γ-InSe (R3m) with Cd on 6.25% of the In sites (1.1×10²¹ cm⁻³) (bulk layered crystal, periodic array of neutral dopants, site beside 3 Se and 1 In (in its layer's lower half, along z), at the undoped r2SCAN+rVV10 lattice, site symmetry 3m, no spin-orbit coupling) was studied in r²SCAN on r²SCAN+rVV10 geometries (remark: not checked against measurements; another form is close in energy, and other methods may prefer it), where its ε_v − ε_F equals 0.359 eV and its Fermi level position below the conduction band minimum equals 1.106 eV. An Ag-for-Ga substitution in beta-Ga2O3 (charge -2, on the Ga site with 6 O at 1.94 to 2.07 Å, atom: Ga with 6 O at 1.87 to 2.10 Å, 3.1 Å from the defect) was studied in r²SCAN ΔSCF (remark: such values missed their lab check, which had only other elements), where its gallium 2p core-electron binding energy minus its value at the same site in the defect-free lattice equals -0.93 eV, its Ga 2p XPS chemical shift vs. the mean of all gallium sites in the defect-free crystal equals -0.98 eV, its Ga 2p initial-state CLS vs. the equivalent site in defect-free bulk equals -0.91 eV and its screening contribution to the Ga 2p binding-energy shift with respect to the corresponding site in the pristine crystal equals -0.02 eV. A surface N atom (bonded to 3 Al, and to Si of the adsorbate; 0.1 Å above the adsorbate-free surface's top heavy atom) beside the adsorbed product of the step SiH3(NiPr2) → SiH3* + NiPr2* on bare AlN(10-10) (coverage 1.08 per nm²) was studied in r²SCAN+rVV10 (remark: the product may have lower forms), where its min. N-Al bond distance equals 1.93 Å, its max. N-Al bond distance equals 1.96 Å and its d(N–Si_ads) equals 1.72 Å. A Co-for-Ti substitution in rutile TiO2 in #136 (charge -1, spin 2, about D2h symmetry, nucleus: Co with 6 O at 1.97 to 2.01 Å, part of the defect and with the most spin) was studied in HSE06 (remark: transition-metal guests' couplings missed their lab check; the ground state is unsure; the orbital term is left out, and may be large), where its ⁵⁹Co principal A value of smallest magnitude equals -71.0 MHz, its ⁵⁹Co principal hyperfine coupling constant (second largest in magnitude) equals -200 MHz, its largest-magnitude principal value of the ⁵⁹Co hyperfine tensor equals -229 MHz and its core-polarization contribution to the isotropic hyperfine coupling of ⁵⁹Co equals -210 MHz. Y on Sn's site in rutile SnO2 in P42/mnm (net spin 1 μB at charge 0 and 0 μB at charge -1) was studied in HSE06 + one-dimensional multiphonon theory (remark: other routes probably dominate; such values missed their lab check badly, and real capture can be far faster), where its direct non-radiative multiphonon capture cross-section for electrons at room temperature, defect initially in charge state 0 equals 3.2e-22 cm², its direct non-radiative multiphonon capture cross-section for electrons at 150 K, defect initially in charge state 0 equals 5.6e-23 cm², its direct non-radiative multiphonon capture cross-section for electrons at 450 K, defect initially in charge state 0 equals 1.1e-21 cm², its electron capture coefficient C_n at room temperature by direct multiphonon capture, initial charge state 0 equals 7.9e-15 cm³/s and its activation energy of the electron capture cross-section near 300 K, charge state 0 equals 0.08 eV. Within HSE06, the Sc-H pair (Sc(Zr)–H(i)) in monoclinic ZrO2 (charge -1, spin 1/2, about C1 symmetry, nucleus: Zr with 7 O at 2.13 to 2.26 Å, with the most spin) (remark: hardly checked against measurements for such a metal; this charge is never the stable one; the orbital term is left out, and may be large; the isotropic part lacks core polarization) is found to have a ⁹¹Zr anisotropic hyperfine coupling constant b (A∥ = a + 2b) of -11.3 MHz. Within PBEsol on r²SCAN geometries, Mn diffusing by the vacancy mechanism in hexagonal ZrB2 in #191 (substituting for Zr, as a complex with a vacant Zr site) (remark: not checked against measurements; activation energies built on it missed their lab check) is found to have a migration energy in the (001) plane of 5.07 eV and an E_saddle,max (solute hops) − E_min (solute–vacancy pair) of 2.57 eV. Within HSE06 on r²SCAN geometries, an O atom (bonded to 1 In, 1 Ga and 2 Zn at 1.87 to 2.18 Å) in a-InGaZnO4 (cooling rate 3 K/ps) (defect-free quenched configuration #6) (remark: such values missed their lab check; a learned potential made the glass) is found to have a ¹⁷O NMR quadrupolar coupling parameter C_Q of -2.37 MHz. Within HSE06, F on O's site next to Y on Ge's site in α-quartz GeO2 in P3121 (in its lowest form at each charge) (remark: not checked against measurements) is found to have a relaxation volume in charge state 0 of 23.7 Å³, a strain derivative of the formation energy in charge state 0 under tensile biaxial strain in the (001) plane of -80 meV/%, a strain derivative of the defect formation energy for uniaxial stress along [100] (tensile strain positive), charge state 0, minimum over defect orientations of -57 meV/% and a strain derivative of the defect formation energy for uniaxial stress along [100] (tensile strain positive), charge state 0, maximum over defect orientations of 10 meV/%. an In dangling bond (backed by two P and one O) near the interface of Al2O3 on In-terminated InP(001) (0.5 Å into the InP from interface 1, the upper cation-terminated (001) face of InP against Al2O3, total charge 0, reaction: In• + H2 → In-H + H) was studied in LC-ωPBE (remark: one path at one site in one model; not checked against measurements), where its energy of the separated products relative to the separated reactants equals 1.51 eV. Ge(100)-(2×1):H (one H on each dimer atom) with 6.3 H per nm² replaced by F (simulation cell with a 1.28 nm² cross-section parallel to the surface) was studied in r²SCAN+rVV10, where its initial-state mean Bader charge of the surface germanium atoms that go on to bond 1 added F equals 0.31 e, its mean net atomic charge (Bader) after modification, surface Ge with 1 added F neighbours equals 0.72 e, its average backbond length to Ge before the modification for surface Ge bound to 1 of the added F (intact backbonds only) equals 2.463 Å and its mean Ge–Ge back-bond length after modification, intact back bonds of surface Ge bonded to 1 added F equals 2.470 Å. The band of the antisymmetric Si-Cl stretch of Cl bonded to Si (one mode per cell) at the reacting site after the step SiHCl3(g) → SiHCl2* + Cl* (at two bonded surface atoms (bare Ge and bare Ge)) on Si(110) covered with hydrogen except at the reacting site (cell covering 1.3 square nanometres) was studied in r²SCAN+rVV10 (remark: not checked against measurements; the product may have lower forms), where its surface-normal component of the infrared intensity per cell equals 0.2 km/mol. Within optB88-vdW//rev-vdW-DF2, Si2H6 adsorbed on Mo(110) precovered with 2.3 acac per nm² (1.75 nm² cell, acac: acetylacetonate) (remark: the same calculation in rev-vdW-DF2 missed its lab check on clean surfaces; it may split as it lands; the layer has a lower arrangement that the search missed) is found to have an energy of adsorption (negative = exothermic) of -1.34 eV. Within CCSD(T) with measured sublimation enthalpies and rev-vdW-DF2's formation energy of the solid, the reaction MoBr4(g) + 6 Si2Cl6(g) → MoSi2(s) + 4 SiBrCl3(g) + 6 SiCl4(g), per MoBr4 consumed is found to have a change in enthalpy on reaction, ΔH, at 298 K of -5.70 eV. Within optB86b-vdW on r²SCAN geometries, Ag diffusing by the vacancy mechanism in hexagonal NbSi2 in #180 (substituting for Nb, as a complex with a vacant Nb site) (remark: not checked against measurements; an upper bound; activation energies built on it missed their lab check) is found to have a barrier to long-range 3D migration of 4.60 eV and an E_saddle,max (solute hops) − E_min (solute–vacancy pair) of 3.32 eV. Within LDA, layered hexagonal GaN co-doped with 4.17 cat% Li and 4.17 cat% P, held flat (zero stress, one Ga44Li2P2N48 special quasirandom structure (SQS)) (remark: not checked against measurements) is found to have an a-axis lattice parameter of 3.262 Å and a unit-cell dimension along the c axis of 4.653 Å. Within r²SCAN on r²SCAN+rVV10 geometries, an N atom (bonded to 2 C and Hf; one of 2 alike) of intact adsorbed Hf(NMe2)4 on fluorine-terminated m-HfO2(001) with a bridging F density of 7.6 nm⁻² (adsorption density 0.95 nm⁻²) (remark: one of several forms of this termination; the surface is metastable, as it has a lower form) is found to have a Bader charge on N in the ground state of -1.29 e, a N Bader charge (core-hole state, incl. hole charge) of -1.19 e, an extra electrons in the adsorbate's Bader volumes with the core hole relative to the ground state (overestimate of charge transfer) of 0.16 and a range of initial-state N 1s core-level shifts among like atoms (max − min) of 0.23 eV. the HfF2(a) + H(a) → HfF(a) + HF(a) step on the Si termination of HfSi(210) (axis lengths b < c < a) was studied in optB88-vdW//rev-vdW-DF2 (remark: the same calculation in rev-vdW-DF2 missed its lab check), where its ΔE‡ from the separately adsorbed reactants equals 2.67 eV. layered hexagonal (held flat) ZnO with Na on 8.33% of the cation sites and Ga on 8.33% of the cation sites (stress-free, one quasi-random Zn40Na4Ga4O48 cell) was studied in r²SCAN+rVV10, where its V per cation equals 22.60 Å³ and its lattice constant ratio (c/a) equals 1.279. Within r²SCAN+rVV10, vacancy-compensated Li-doped Pca2₁ HfO2, Li on 6.25% of cation sites and vacancies on 4.69% of O sites (zero stress, one Hf30Li2O61 special quasirandom structure (SQS)) (remark: not checked against measurements) is found to have an a-axis lattice parameter of 5.193 Å, a b-axis length of 5.027 Å and a unit-cell dimension along the c axis of 5.074 Å. wurtzite Al0.67Sc0.33N with P on 2.08% of the anion sites (stress-free, one quasi-random Al32Sc16PN47 cell, lowest unconstrained path found for polarization reversal in 48 formula units) was studied in HSE06 on r²SCAN+rVV10 geometries (remark: not checked against measurements), where its ferroelectric switching barrier equals 55.3 meV per formula unit. Within r²SCAN on r²SCAN+rVV10 geometries, a surface O atom (bonded to Mo of the adsorbate; 3.0 Å above the adsorbate-free surface's top heavy atom) beside reacted MoF6 (split into F5MoO (with O from the slab, on In) and F (on In)) on fluorinated bixbyite In2O3(111), with 3.4 bridging F per nm² (coverage 0.56 per nm²) (remark: other products may be lower) is found to have a Bader charge on O in the ground state of -0.67 e. A C-for-O substitution in A-La2O3 (total spin moment of 1 μB in the +3 charge state and 2 μB in the +2 charge state, with a metastable structure in the +2 charge state) was studied in HISS (remark: one charge is never the lowest (negative U); a lower electronic state was found; the carrier changes its orbital on the way; from an extrapolated curve; such barriers missed their lab check, and real ones can be far lower), where its classical barrier for electron capture at charge state +3 (configuration-coordinate diagram) equals 0.00 eV. Within r²SCAN with HSE06 band edges + a polaron self-interaction correction, an Ag-for-Zn substitution in cubic ordered Mg0.25Zn0.75Se in #215 (atomically ordered alloy) (remark: less sure for a partly filled d or f shell; may be too deep; the host's gap may be too narrow; this method missed its lab check) is found to have an ε(−1/0) − E_v of 0.86 eV and an E_c − ε(−1/0) of 1.77 eV.